Computed values

a-InGaZnO₄ model prepared by cooling at 270 K/ps, Zn atom (neighbours O at 1.96, 2.10, 2.17 and 2.19 Å; H at 1.65 Å; nearest metal Ga at 2.84 Å; 1.65 Å from the defect) at interstitial H (charge -1; as H on metal; nearest metals Zn at 1.6 Å, In at 1.9 Å, Zn at 2.9 Å, In at 3.1 Å and Ga at 3.2 Å) by LAK on r²SCAN geometries (remark: such values missed their lab check; a learned potential made the glass; usually not the lowest form at this charge) → quadrupole coupling C_Q of ⁶⁷Zn -26.3 MHz, field-gradient asymmetry η 0.89